transition-state theory on r2SCAN+rVV10 predicts that the reaction Hf(NEtMe)4 → Hf(NEtMe)3* + NEtMe* (Hf(NEtMe)4 = tetrakis(ethylmethylamido)hafnium) on 0.25 ML O(hcp)/Ru(0001) in the (2×2) phase (lateral cell area 1.01 nm², under 10 Pa of gas) (remark: this method missed its lab check on sticking probabilities; crowded by its periodic images; the product can fall back, so it assumes a further step that takes 1 s) has a log10 of the net rate per site in s⁻¹ at 150 °C, ignoring competing reactions of 1.1, a log10 of the net rate per site in s⁻¹ at 250 °C, ignoring competing reactions of 1.0, a log10 of the net rate per site in s⁻¹ at 350 °C, ignoring competing reactions of 0.9 and a log10 of the net rate per site in s⁻¹ at 450 °C, ignoring competing reactions of 0.8.
transition-state theory on optB88-vdW//r2SCAN+rVV10 gives MoO2Cl2 adsorbed on a full inhibitor layer of acetylacetone (enol) (bound by Hacac → C5H7O2* + ½ H2; 2.7 per nm²) on bare copper(111) (lateral cell area 1.48 nm², under 10 Pa of gas) (remark: not checked against measurements; the adsorbed precursor is ionized, so this holds only at about one per cell; with estimated vibrations) a common logarithm of the fraction of sites occupied by the intact molecule at equilibrium at 400 °C, disregarding reactions of -8.0.
r2SCAN predicts that a Ga atom (neighbours O at 1.82, 1.83, 1.84 and 1.88 Å; nearest metal Ga at 3.09 Å) in amorphous In-Ga-Zn-O (In:Ga:Zn = 5:1:3) (pristine, quenched model 1) (remark: not checked against measurements; a learned potential made the glass) has an initial-state Ga 1s core-level shift (CLS) from the mean Ga binding energy in the defect-free film of 0.31 eV.
B3LYP-D4/C-PCM predicts that HF-mediated Si–O bond cleavage of Si(OH)₃-OH in water (2 added explicit waters, c(etchant) = 1 mol/L, along the associative path) (remark: this method missed its lab check) has a free energy rise between the two structures that determine the ωB97M-V barrier (25 °C) of 72.2 kJ/mol.
r2SCAN predicts that an O atom (bonded to 1 In and 2 Ga; 3.67 Å from the defect) at interstitial H (charge -1; as a hydroxyl; nearest metals Ga at 2.4 Å, Ga at 2.5 Å, Zn at 2.5 Å, Zn at 2.7 Å and In at 2.9 Å) in amorphous InGaZnO4 of low density (5.53 g/cm³) (remark: such values missed their lab check; a learned potential made the glass; metals trap two of the electrons, and in HSE06 such forms are almost never as stable as charge +1; includes a lasting rearrangement of the glass) has a ¹⁷O quadrupole coupling C_Q (eQV_zz/h) of 5.47 MHz and a ηQ of 0.20.
r2SCAN-D4/SMD//B3LYP-D4 with 12 explicit outer waters gives the aqueous equilibrium [In(CH3N5)(OH)(H2O)4]²⁺ ⇌ [In(CH3N5)(OH)2(H2O)3]⁺ + H⁺ (ligand, in any protonation state: 5-aminotetrazolate) (remark: the same calculation in ωB97M-V/SMD missed its lab check; the method's mean absolute error on like measurements is 2.6 log units) a pKa (25 °C) of 5.2.
HSE06 gives Y_W–V_S complex in free-standing monolayer 2H-WS₂ (remark: such values missed their lab check) an ε(-/0) − Ev of 1.04 eV, an Ec − ε(-/0) of 1.32 eV, a vacuum-referenced (0/-1) charge transition level of -5.07 eV, an ε(2-/-) − Ev of 2.11 eV, an Ec − ε(2-/-) of 0.25 eV and a vacuum-referenced (-1/-2) charge transition level of -4.01 eV.
r2SCAN+rVV10 gives V- and N-doped o-HfO₂ (Pca2₁), V on 6.25% of cation sites and N on 3.12% of anion sites (stress-free, one Hf₃₀V₂O₆₂N₂ SQS, homogeneous ferroelectric reversal, oxygen shifting across the cation planes via the Pbcm phase) (remark: not checked against measurements) a switching barrier Eb of 149.5 meV per formula unit, an energy offset of the reversed-polarization state from the starting state, without dopant migration of 0.1 meV per formula unit and a ferroelectric polarization Ps along c, half of the total reversal 2P_s of 71.6 μC/cm².
r2SCAN-D4//PBE0-D3(BJ) predicts that the gas-phase reaction BiF3 → BiF2 + F (remark: not checked against measurements) has a bond strength as the dissociation enthalpy at T = 298 K of 435.2 kJ/mol.
r2SCAN+rVV10//rev-vdW-DF2 predicts that CH3 adsorbed on Al-terminated θ-CuAl2(001) precovered with 8.2 CH3 per nm² (1.46 nm² cell) (remark: the same calculation in rev-vdW-DF2 missed its lab check on clean surfaces; the surface itself rearranges; the layer rearranges into a higher form than its reference, and a lower one may exist) has an adsorption energy (negative values indicate binding) of -1.17 eV and an adsorption energy relative to that on the clean surface (positive = destabilized) of 0.94 eV.
r2SCAN predicts that a Ga atom (bonded to 4 O; to 5 O without the defect; 3.24 Å from the defect) at interstitial H (charge -1; as a hydroxyl; nearest metals Ga at 2.4 Å, Ga at 2.4 Å, Ga at 2.5 Å, Ga at 2.8 Å and Ga at 3.2 Å) in amorphous Ga2O3 (remark: such values missed their lab check; a learned potential made the glass; metals trap two of the electrons, and in HSE06 such forms are almost never as stable as charge +1; includes a lasting rearrangement of the glass; the sign means little, as η is near 1) has a quadrupole interaction constant C_Q of the ⁷¹Ga nucleus of 19.3 MHz and a ηQ of 0.92.
a collision-limit estimate on ωB97M-V//PBE0-D3(BJ) predicts that the gas-phase reaction SnCl3(NMe2) → SnCl3 + NMe2 (remark: not checked against measurements) has an upper-limit estimate of log10(k∞ / s⁻¹) at T = 200 °C of -7.3, an upper-limit estimate of log10(k∞ / s⁻¹) at T = 300 °C of -2.6 and an upper-limit estimate of log10(k∞ / s⁻¹) at T = 400 °C of 0.7.